| formula | space group | system | functional | result |
|---|---|---|---|---|
| AsNpSe | P4/nmm, no. 129 | neutral Va_Se defect, 24-atom cell | DFT (r2SCAN) | near-Fermi-level density of states (DOS, window half-width ≈ 0.4 eV) 0.684 states/eV per atom; spin polarisation near the Fermi level 72.19 %; total magnetization of the cell 30.86 Bohr magnetons; maximum spin magnetic moment on a single atom 3.820 Bohr magnetons |
| Co2CuSn4 | R-3m | (10-11) surface, 3.5 Å film | DFT (PBEsol) | theoretical bandgap energy 0.00 eV |